Calculated properties

Compound  Space group  Method  Cell volume per atom [Å³ per atom]
PdPtGe  P6<sub>3</sub>mc, hexagonal  PET-OMat-S (machine-learned potential)  16